Q: What does mBEEF give for Mn6Zn2CN (No. 225)?
A: The total magnetic moment per atom is 2.10 μB/atom.

Q: What does M06-SX give for IrPdO4 (No. 65)?
A: The total magnetic moment per atom is 0.18 μB/atom.

Q: What does HSE06 give for Zr3CoNi2Zn3 (No. 189)?
A: The total magnetic moment per atom is 0.10 μB/atom.

Q: What does HSE06 give for rutile VO2 (P42/mnm) (-1% uniaxial strain along [110])?
A: The total magnetic moment per atom is 0.33 μB/atom.

Task: estimate the HSE06 result for NiMoO3 (R-3) (+2% biaxial strain in the (0001) plane, other dimensions held) (remark: doubtful: the cells may be in different spin or electronic states, so their differences needn't come from the stated change).
Answer: total magnetic moment per atom 0.00 μB/atom

Q: What does r2SCAN give for AlCo3Pt2 (No. 10) (constrained to the FeCo3Pt2 lattice)?
A: The total magnetic moment per atom is 0.97 μB/atom.

Task: estimate the PBEsol result for AlCoRhNi (No. 47).
Answer: total magnetic moment per atom 0.51 μB/atom

Task: estimate the r2SCAN result for Ti3Co2Cu (No. 123) (ε_biax = +1.5% in the (001) plane).
Answer: total magnetic moment per atom 0.17 μB/atom